Compound	System	Method	Remark	Result
Cl-terminated Si0.5Ge0.5(100)-(2×1) (one Cl per dimer atom)	one impact of a neutral 15 eV Ar atom, incident along the normal, aimed at a point 0.1 Å from the highest atom, which is Cl, on a line that passes 0.10 Å from Cl 2.0 Å above the top and 0.75 Å from Ge at the top, slab at 0 K	r2SCAN molecular dynamics	not checked against measurements; one trajectory, not a mean	kinetic energy of the reflected Ar 1.35 eV; share of its energy that the reflected Ar keeps 9.0 %; exit angle of the reflected Ar (from the normal) 22 degrees; scattering angle of the reflected Ar (from its incident direction) 158 degrees
clean (-111) surface of monoclinic HfO2	one impact of a neutral 50 eV Ar atom, incident at 75° from the normal, on a line that passes 1.67 Å from Hf 0.9 Å below the top and 1.94 Å from O 0.4 Å below the top, slab at 0 K	r2SCAN molecular dynamics	not checked against measurements; the error in the total energy is over a tenth of the energy lost; one trajectory, not a mean	kinetic energy of the reflected Ar 47.40 eV; share of its energy that the reflected Ar keeps 94.8 %
α-SiO2(0001) (quartz) with 9.7 geminal Si–OH per nm²	one impact of a neutral 25 eV Ar atom, incident along the normal, on a line that passes 1.53 Å from O at the top and 1.77 Å from H 0.1 Å below the top, slab at 0 K	r2SCAN molecular dynamics	not checked against measurements; the total energy wasn't well conserved; one trajectory, not a mean	kinetic energy of the reflected Ar 2.46 eV; share of its energy that the reflected Ar keeps 9.9 %
Si(100)-(2×1) with H-saturated dimers (1 H on each dimer Si)	one impact of a neutral 50 eV Ar atom, incident at 55° from the normal, on a line that passes 1.74 Å from H 1.4 Å above the top and 0.54 Å from H 1.4 Å above the top, slab at 0 K	r2SCAN molecular dynamics	not checked against measurements; one trajectory, not a mean	kinetic energy of the reflected Ar 18.30 eV; share of its energy that the reflected Ar keeps 36.6 %; exit angle of the reflected Ar (from the normal) 56 degrees; scattering angle of the reflected Ar (from its incident direction) 71 degrees
bare Cu(111) slab	one impact of a neutral 50 eV Ar atom, incident at 30° from the normal, on a line that passes 0.44 Å from Cu at the top and 1.77 Å from Cu at the top, slab at 0 K	r2SCAN molecular dynamics	one trajectory, not a mean	kinetic energy of the reflected Ar 13.74 eV; share of its energy that the reflected Ar keeps 27.5 %; exit angle of the reflected Ar (from the normal) 50 degrees; scattering angle of the reflected Ar (from its incident direction) 102 degrees